Calculated properties

DFT (PBEsol) run on Ba2Co3Sb2O2 (space group I4/mmm) finished: density = 7.136 g/cm3, mean NN distance = 2.339 Å, lattice constant a = 3.939 Å, c-axis length = 21.81 Å, mean radius of the first coordination shell around the cobalt site = 2.491 Å
DFT-LDA run on YScTi2V2Ir4 (space group C222), (001)-plane biaxial strain: -1.5% finished: mean density of states in a window of roughly ±0.2 eV centred on E_F = 0.721 states/eV per atom